DFT results

ωB97M-V/SMD//B3LYP-D4 predicts that the second transition state in the aqueous cleavage of the Nb-N bond of NbO(OH)2-NHNbO(OH)2 (a cluster model of the oxidised surface of a nitride of Nb) by F⁻ (3 further explicit waters, etchant at 1 mol/L, a path on which the metal first binds the new group; at this point: Nb-N breaks) (remark: the vibrations don't confirm a saddle) has a net atomic charge of the niobium centre from intrinsic atomic orbitals of 1.87 e and an IAO partial charge of the leaving nitrogen atom of -0.92 e.